First-principles data

rutile IrO2, uniaxial [100] strain of +2% by DFT-PBEsol → lowest optical phonon at the zone centre (negative if imaginary) 179.4 cm⁻¹
Ba4O3 (space group #215) by DFT-PBEsol → lowest optical phonon at the zone centre (negative if imaginary) 74.96 cm⁻¹